Simulation summary

r²SCAN gives the fcc Cu(111) / 1 atomic plane of hcp Ru(0001) / fcc Cu(111) junction (listed from the bottom up, coherent, strained by up to 6.5%, close-packed rows parallel, the two leads aligned) (remark: an idealized interface) a vertical distance between the facing atomic planes of Ru and the Cu below it of 2.21 Å and a d_min(Cu–Ru) between the lower Cu and the Ru of 2.64 Å. r²SCAN+rVV10 predicts that W(110) covered by one pseudomorphic Pd monolayer (remark: the added element's arrangement is assumed) has a first moment of the d-projected DOS of top-layer Pd, relative to the Fermi level of -2.68 eV. rev-vdW-DF2//r²SCAN+rVV10 gives the reaction HfCl4 → HfCl3* + Cl* at a full inhibitor layer of butylphosphonic acid (bound by BuPO3H2 → PC4H10O3* + ½ H2; 5.7 per nm²) on bare Ru(0001) (1.57 nm² cell) (remark: not checked against measurements; includes a rearrangement of the surface; the inhibitors move aside, over an unknown barrier; the reference layer relaxed to a lower form) a reaction energy with the products still adsorbed, referenced to the separated reactants of -0.23 eV. PW6B95-D3(BJ)//ωB97X-D3(BJ) gives the formation of CoO(CO)3 and N2 from Co(CO)3 and N2O by gas-phase O-atom transfer (remark: the same calculation in ωB97M-V missed its lab check on activation energies; spin-contaminated) a transition-state enthalpy at 298 K (relative to the separated reactants, doublet path, step 2 of 2) of 84.0 kJ/mol. r²SCAN+rVV10 predicts that a vacuum-separated ZrO2 (111) slab containing 8 cation planes and constructed from the non-centrosymmetric orthorhombic structure (space group Pca2_1) (P ∥ c, F⁻(ads) on the P+ face and substitutional F_O on the P− face, 1 of each per 46 Å² cell) (remark: not checked against measurements) has an effective coordination number (ECN) in cation layer 7, counting from the positively polarised face of 6.7 and an effective coordination number (ECN) in cation layer 8, counting from the positively polarised face of 5.8. LAK + Boltzmann transport with a constant mean free path predicts that rock-salt LaSb (structure optimized with r2SCAN) (remark: not checked against measurements; without dispersion, so weakly bound layers or chains may lie too far apart; its Fermi surface is small, so slight doping could change this greatly) has a transverse ordinary magnetoresistance Δρ/ρ_0 (three-axis mean, B × mean free path = 100 T·nm) of 8.4 %, a transverse ordinary magnetoresistance Δρ/ρ_0 (three-axis mean, B × mean free path = 1000 T·nm) of 270 %, a three-axis-averaged longitudinal orbital magnetoresistance at Bλ = 100 T·nm of 0.86 % and a three-axis-averaged longitudinal orbital magnetoresistance at Bλ = 1000 T·nm of 3.5 %. rev-vdW-DF2//r²SCAN+rVV10 gives the reaction Mo(CO)6 → Mo(CO)5* + CO at a full inhibitor layer of butanoic acid (bound by nPrCOOH + NH2* → C4H7O2* + NH3; 4.3 per nm²) on a-Si3N4 surface bearing 4.3 NH2 groups and 4.3 NH groups per nm² (surface cell area 1.16 nm²) (remark: not checked against measurements; its edge-sharing tetrahedra may be unusually reactive; one patch of a glass that a learned potential made; the slab has a lower form) a ΔE‡ relative to the separated reactants of 2.22 eV, a transition-state energy relative to the adsorbed state of 2.61 eV, a shift of the transition-state energy by the inhibitor, inhibited less uninhibited surface, each at its best site of 1.55 eV, a reaction energy with the products still adsorbed, referenced to the separated reactants of 2.19 eV and a ΔE_rxn (separated reactants → separated products) of 1.85 eV. RPBE on rescaled r²SCAN geometries predicts that a free-standing 1.46 nm diameter [111] nanowire of PtAl [P213] (wire stoichiometry Al49Pt49, 98 atoms in the 1D unit cell, temperature 300 K, axial current flow) (remark: not checked against measurements; the k-mesh may miscount a channel) has a ballistic conductance at -0.2 eV relative to the Fermi level of 7.36 G₀, a ballistic conductance at -0.1 eV relative to the Fermi level of 7.25 G₀, a ballistic conductance at +0.1 eV relative to the Fermi level of 6.42 G₀ and a ballistic conductance at +0.2 eV relative to the Fermi level of 7.18 G₀. r²SCAN+rVV10 gives the reaction AsH3(g) → AsH2* + H* (dissociative adsorption) at the two atoms of one dimer (bare Si and bare Si) on clean Si(001)-(2×1) surface with a nearby Ge atom in the nearest equivalent top site without a bond to the reaction site (2.36 nm² supercell) (remark: this method missed its lab check on barriers) a forward reaction barrier from the adsorbed state of 0.58 eV, a ΔE_TS with reactants at infinite separation as reference of -0.41 eV and a reverse barrier height E_b,rev of 2.09 eV. rev-vdW-DF2 predicts that an adlayer of CH3O on Al/Rh-terminated RhAl(110) (1.01 nm² cell) (remark: the surface itself rearranges) has a surface work function at 7.9 adsorbates/nm² of 3.20 eV, an average net Bader charge on each adsorbate at 7.9 nm^-2 of -0.85 e, a surface work function at 8.9 adsorbates/nm² of 3.24 eV, an average net Bader charge on each adsorbate at 8.9 nm^-2 of -0.84 e, a surface work function at 9.9 adsorbates/nm² of 2.97 eV and an average net Bader charge on each adsorbate at 9.9 nm^-2 of -0.84 e. rev-vdW-DF2//r²SCAN+rVV10 predicts that the reaction aniline → NHPh* + H* (by N-H scission) on (0001) surface of cobalt with all fcc hollow sites occupied by hydrogen atoms (surface cell area 0.84 nm²) (remark: r2SCAN+rVV10 missed its lab check on barriers) has a transition-state energy relative to the adsorbed state of 2.06 eV and a ΔE‡ relative to the separated reactants of 1.44 eV. B3LYP-D4/C-PCM predicts that the second transition state in the aqueous cleavage of the Ti-N bond of Ti(OH)3-NH2 (a cluster model of the oxidised surface of a nitride of Ti) by HF with H3O⁺ (3 further explicit waters, etchant at 1 mol/L, its parts already together, a path on which the metal first binds the new group; at this point: Ti-N breaks and H transfer) has an internuclear distance of the scissile Ti–N bond to the leaving group of 2.963 Å and a magnitude of the unstable-mode frequency of 142 cm^-1.